{"compound": "EuGe2-type BaSi2", "system": "neutral silicon antisite on the barium site, silicon-rich, 27 atoms/cell", "method": "r²SCAN+D4", "remark": "doubtful: it includes the strain energy of another functional's geometry", "formation energy [eV]": 2.2}